Calculated properties

Hf2CoIn (space group P4/mmm); r2SCAN; volume per atom: 18.7 A^3/atom
Cu3Se2 (space group P-421m); r2SCAN; shear modulus μ: 25 GPa; E: 67 GPa
Sc4BSe3 (space group Cmmm); r2SCAN; net magnetization: 0.00 μB per atom
InPPt5 (space group #123); r2SCAN; D_calc: 16.88 g/cm^3; formation energy with respect to competing phases: -26 meV atom⁻¹; E_coh per atom: 5.38 eV per atom; density of states at the Fermi level: 0.18 per eV per atom
BaSr3O4 (space group Pm-3m), pair: Ba Sr; a learned potential; ML-potential energy change for the most favourable interchange of two atoms (ML-relaxed cells, not DFT-relaxed): -0.45 eV; lowest alternative site-ordering energy with the crystal as zero, by MLIP on cells optimised with the MLIP and not DFT (smallest cells, or any cell when clearly below zero): -26 meV atom⁻¹
PdV2O6 (space group C2/c), (021) surface; r2SCAN+U; E_vac − E_VBM: 6.75 eV
F5MoTl2 (space group #15), (010) facet; r2SCAN+U; specific surface energy: 0.25 J/m^2
Cd2CsNa (space group #160); vdW-DF3-opt2; volume per atom: 39.3 A^3/atom